hybrid DFT (HSE06) run on 4H-silicon carbide, Ba replacing C (Ba_C), Wyckoff position 2b at (1/3, 2/3, 0.44) (remark: further charges may be stable) finished: charge-state transition level (4+/3+) referenced to the VBM = 0.59 eV, charge-state transition level (4+/3+) under the CBM = 2.55 eV, charge-state transition level (2+/+) referenced to the VBM = 1.86 eV, charge-state transition level (2+/+) under the CBM = 1.29 eV, charge-state transition level (+/0) referenced to the VBM = 2.03 eV, charge-state transition level (+/0) under the CBM = 1.11 eV
r2SCAN with HSE06 band edges run on Sr6YAl(BO3)6 (R-3), O-site vacancy (V_O), 18f (0.01, 0.26, 0.2), growth conditions giving the lowest defect formation energy finished: E_form at the VBM (q = +2) = -5.51 eV, E_form at the VBM (q = +1) = -1.58 eV, E_form at the VBM (q = 0) = 2.02 eV, E_form at the VBM (q = -1) = 8.00 eV, E_form at the VBM (q = -2) = 14.35 eV